Computed values

rVV10 gives triclinic C<sub>30</sub>H<sub>32</sub>N<sub>2</sub>O<sub>2</sub> (P-1) (2 GPa) a lowest Γ-point phonon frequency excluding acoustic modes (imaginary reported as negative) of 61.18 cm⁻¹.
SevenNet-l3i5 (machine-learned potential) predicts that monoclinic BaSbO<sub>3</sub> (C2/m) has a lowest Γ-point phonon frequency excluding acoustic modes (imaginary reported as negative) of 28.24 cm⁻¹.
SevenNet-l3i5 (machine-learned potential) predicts that tetragonal Ca<sub>2</sub>MgSi<sub>2</sub>Se<sub>7</sub> (P-42<sub>1</sub>m) has a lowest Γ-point phonon frequency excluding acoustic modes (imaginary reported as negative) of 16.91 cm⁻¹.
PET-OMAD-S (machine-learned potential) predicts that rhombohedral Pt<sub>3</sub>Cu<sub>4</sub> (R3m) has a lowest Γ-point phonon frequency excluding acoustic modes (imaginary reported as negative) of 35.26 cm⁻¹.
PET-OMat-S (machine-learned potential) predicts that Ga8N7Sb (I-42m) has a lowest Γ-point phonon frequency excluding acoustic modes (imaginary reported as negative) of 85.78 cm⁻¹.
DFT-PBEsol gives tetragonal TiCo<sub>3</sub>Al<sub>2</sub> (P4/mmm) a lowest Γ-point phonon frequency excluding acoustic modes (imaginary reported as negative) of 150.8 cm⁻¹.
SevenNet-0+D3(BJ) (machine-learned potential) gives orthorhombic Ba<sub>2</sub>ScBiHf<sub>2</sub>O<sub>9</sub> (Cmmm) a lowest Γ-point phonon frequency excluding acoustic modes (imaginary reported as negative) of -210.7 cm⁻¹.
DFT-PBEsol predicts that rhombohedral Ir<sub>4</sub>As<sub>4</sub>TeS<sub>3</sub> (R3) has a lowest Γ-point phonon frequency excluding acoustic modes (imaginary reported as negative) of 113.9 cm⁻¹, a mean high-frequency relative permittivity of 16.82, an absorption edge at α = 10 μm⁻¹ of 1.958 eV, a reflectivity at 589 nm of 47.96 %, a n(589 nm) of 5.374 and an extinction coefficient k at 589 nm of 0.823.
SevenNet-l3i5 (machine-learned potential) predicts that Ge2Te2Se (Cmc21) (remark: doubtful: it relaxed to a cell whose proportions differ from the given one's by over 8%) has a lowest Γ-point phonon frequency excluding acoustic modes (imaginary reported as negative) of 26.10 cm⁻¹.
DFT-PBEsol predicts that trigonal CuLi<sub>2</sub>IrH<sub>6</sub> (P-3m1) has a lowest Γ-point phonon frequency excluding acoustic modes (imaginary reported as negative) of -137.3 cm⁻¹, a mean high-frequency relative permittivity of 4.662 and a n<sub>∞</sub> (orientational average) of 2.159.
hybrid DFT (HSE06) predicts that KNiCl3 (Pm-3m) (remark: not the ground state; doubtful) has a lowest Γ-point phonon frequency excluding acoustic modes (imaginary reported as negative) of 93.64 cm⁻¹.
DFT (r2SCAN) predicts that orthorhombic Ag<sub>2</sub>PtI<sub>3</sub>Br (Amm2) has a lowest Γ-point phonon frequency excluding acoustic modes (imaginary reported as negative) of -60.45 cm⁻¹.
PET-OMat-S (machine-learned potential) gives cubic WNi<sub>7</sub> (Fm-3m) a lowest Γ-point phonon frequency excluding acoustic modes (imaginary reported as negative) of 92.77 cm⁻¹.
rVV10 gives HfTaS2Se2 (P-3m1) a lowest Γ-point phonon frequency excluding acoustic modes (imaginary reported as negative) of 23.67 cm⁻¹.
SevenNet-l3i5 (machine-learned potential) predicts that triclinic Cu<sub>2</sub>CaGeS<sub>2</sub>Te<sub>2</sub> (P1) has a lowest Γ-point phonon frequency excluding acoustic modes (imaginary reported as negative) of 58.22 cm⁻¹.
PET-OMat-S (machine-learned potential) gives tetragonal Hf<sub>2</sub>VGe<sub>2</sub> (P4/mbm) a lowest Γ-point phonon frequency excluding acoustic modes (imaginary reported as negative) of 61.58 cm⁻¹.
DFT-PBEsol gives orthorhombic CdB<sub>2</sub>O<sub>4</sub> (Cccm) a lowest Γ-point phonon frequency excluding acoustic modes (imaginary reported as negative) of 45.23 cm⁻¹, an absorption edge at α = 10 μm⁻¹ of 5.037 eV, a reflectivity at 589 nm of 9.688 %, a n(589 nm) of 1.904, an extinction coefficient k at 589 nm of 0.000 and a n(193 nm) of 2.089.
PET-MAD-S 1.6+D3(BJ) (machine-learned potential) gives rhombohedral CdSc<sub>2</sub>S<sub>4</sub> (R-3m) a lowest Γ-point phonon frequency excluding acoustic modes (imaginary reported as negative) of 57.71 cm⁻¹.
CHGNet 0.3.0 (machine-learned potential) predicts that AlB2-type HfB<sub>2</sub> (P6/mmm) (uniaxially strained by +3% along [0001], zero transverse strain) has a lowest Γ-point phonon frequency excluding acoustic modes (imaginary reported as negative) of 212.5 cm⁻¹.
rVV10 predicts that tetragonal RhSi<sub>4</sub>O<sub>10</sub> (P4/ncc) has a lowest Γ-point phonon frequency excluding acoustic modes (imaginary reported as negative) of -51.39 cm⁻¹.
SevenNet-l3i5 (machine-learned potential) gives trigonal In<sub>5</sub>AlP<sub>4</sub>Bi<sub>2</sub> (P3m1) a lowest Γ-point phonon frequency excluding acoustic modes (imaginary reported as negative) of 14.18 cm⁻¹.
DFT-PBEsol predicts that H-type La<sub>2</sub>Si<sub>2</sub>O<sub>7</sub> (P-1) ([010] axis strained uniaxially by -0.75%) has a lowest Γ-point phonon frequency excluding acoustic modes (imaginary reported as negative) of 48.99 cm⁻¹, a mean high-frequency relative permittivity of 3.771 and a n<sub>∞</sub> (orientational average) of 1.942. In the lab, unstrained La2Si2O7 (phase not stated) shows a refractive index of 1.752 (at 589 nm, least principal value).
PET-OMat-S (machine-learned potential) predicts that hexagonal Nb<sub>2</sub>RuAg<sub>3</sub> (P6<sub>3</sub>/mmc) has a lowest Γ-point phonon frequency excluding acoustic modes (imaginary reported as negative) of -73.51 cm⁻¹.
PET-MAD-S 1.6 (machine-learned potential) predicts that trigonal Ta<sub>2</sub>TiGe<sub>3</sub>C<sub>6</sub> (P3m1) has a lowest Γ-point phonon frequency excluding acoustic modes (imaginary reported as negative) of 54.01 cm⁻¹.